According to LAK, ClFLi$_{2}$ [P4/mmm] has a theoretical bandgap of 7.40 eV.
At the DFT (r2SCAN) level, half-Heusler RuSbTa shows a theoretical bandgap of 0.84 eV.
At the PBE0 level, niningerite (MgS) shows a theoretical bandgap of 4.57 eV.
At the DFT-PBEsol level, rock-salt PbSe [Fm-3m] (-2.4% biaxial strain in the (001) plane) shows a theoretical bandgap of 0.00 eV. In the lab, unstrained PbSe (cubic, Fm-3m) shows a band gap of 0.27 eV (300 K).